With r2SCAN, we obtain for a neutral vacant Pd site (Va_Pd) in tetragonal HfPd2In (space group P4/mmm, #123) (calculated in a cell of 32 atoms) a mean outward shift of the defect site's first shell of neighbours of -0.043 Å and a largest shift of a host atom of 0.096 Å. Calculations on a neutral Sn-on-Ag antisite (Sn_Ag) in cubic AgSnBi (space group F-43m, #216) (calculated in a cell of 24 atoms) with r2SCAN yield a mean outward shift of the defect site's first shell of neighbours of 0.121 Å and a largest shift of a host atom of 0.151 Å. Calculations on a neutral vacant O site (Va_O) (next to 4 Ca) in pyrochlore Ca2Sb2O7 (calculated in a cell of 44 atoms) with r2SCAN yield a mean outward shift of the defect site's first shell of neighbours of 0.175 Å and a largest shift of a host atom of 0.180 Å. Calculations on a neutral vacant Pt site (Va_Pt) in tetragonal FePtNi2 (space group P4/mmm, #123) (calculated in a cell of 32 atoms) with r2SCAN yield a mean outward shift of the defect site's first shell of neighbours of -0.056 Å and a largest shift of a host atom of 0.102 Å.